At the hybrid DFT (HSE06) level, C on Si's site with added H near the interface of SiO2 on the polar faces of 4H-SiC (6.4 Å into the 4H-SiC from interface 2, the C face, (000-1), of 4H-SiC against SiO2) (remark: one site in one model; the passivant doesn't stay bonded at the defect) shows an integrated spin density in charge state 0 of 1 Bohr magnetons and a largest local magnetic moment by Hirshfeld analysis, on C, charge state 0 of 0.43 Bohr magnetons.